DFT results

formula & symmetry & method & elastic Debye temperature [K] \\
\hline
indium scandium nitride InSc4N5 & I4/m & PBEsol & 756.6 \\